| compound | theory | shortest distance to an Au atom at the most stable adsorption site [Å] | adatom height at the lowest-energy site, relative to the outermost atom of the clean surface [Å] | Bader charge in the ground-state adsorption site [e] | unsigned Hirshfeld spin moment of the adatom in its ground-state adsorption site [μB] |
|---|---|---|---|---|---|
| lone Pd ad-atom on Au(100) | r2SCAN+rVV10 | 2.65 | 1.50 | 0.05 | 0.00 |